{"formula": "Ti₂NbVO₈", "sg": "Cmm2, No. 35", "case": "+3.6% uniaxial strain along [010]", "xc": "rev-vdW-DF2", "remark": "doubtful: the average over energy may be far from the value at the Fermi level itself, and can even change the other way", "density of electronic states g(E) within roughly 0.4 eV on either side of the Fermi level [states/eV per atom]": 0.360, "spin polarisation in the vicinity of the Fermi level [%]": 81.81}
{"formula": "ordered Sn₀.₂₅Ge₀.₇₅Se", "sg": "Pm, No. 6", "case": "+2.25% shear strain between [010] and [001]", "xc": "rev-vdW-DF2", "mean NN distance [Å]": 2.614, "shortest Se–neighbor distance in the first coordination shell [Å]": 2.562, "longest Se bond length in the first coordination shell [Å]": 2.801}